{"compound": "C₁₀H₁₂N₄O₅Te", "space_group": "P1, No. 1", "method": "rVV10", "bulk modulus B0 [GPa]": 24}
{"compound": "Nb₂P₃", "space_group": "C2/m, No. 12", "method": "PET-OMat-S (machine-learned potential)", "bulk modulus B0 [GPa]": 97}